Computed values

hybrid DFT (HSE06) run on orthorhombic KAgO2 (Pmmm), neutral Ag vacancy (V_{Ag}), supercell of 32 atoms finished: computed gap between filled and empty levels = 0.680 eV, net spin moment of the cell = 3 μB, largest spin moment on one atom = 0.708 μB
hybrid DFT (HSE06) run on orthorhombic Si11C (Pmm2), As at the Si position (As_{Si}) (site 5 of 7), 1 out of 44 finished: computed gap between filled and empty levels = 0.000 eV
r²SCAN+D3(BJ) run on tetragonal ordered AgIn0.5Ga0.5Te2 (I-42m), neutral Ag-on-Ga antisite defect (Ag_{Ga}), supercell of 32 atoms finished: computed gap between filled and empty levels = 0.000 eV
hybrid DFT (HSE06) run on tetragonal KAg2SbSe4 (I-42m), neutral Se vacancy (V_{Se}), supercell of 32 atoms finished: computed gap between filled and empty levels = 1.078 eV